First-principles data

1. Ag2ZnSnS4 (I-4): DFT-r2SCAN volume 23.0 Å³ per atom
2. Ga5AlNi4V2 (#139): DFT-PBEsol volume 12.4 Å³ per atom
3. Mg3In2O6 (R3m): PBEsol+D3(BJ) volume 12.5 Å³ per atom
4. Cd2KCsSPo2 (#8), +3.6% biaxial strain in the (001) plane: DFT-HSE06 volume 39.4 Å³ per atom
5. Zr2ZnIn (P4/mmm): DFT-HSE06 volume 20.1 Å³ per atom
6. HgPt2La2 (#71): DFT-r2SCAN (remark: doubtful: it relaxed to a cell whose proportions differ from the given one's by over 8%) volume 24.5 Å³ per atom
7. TiScMg (#107): LDA+SOC volume 19.7 Å³ per atom
8. CuInSiTe4 (I-4): DFT-r2SCAN volume 31.7 Å³ per atom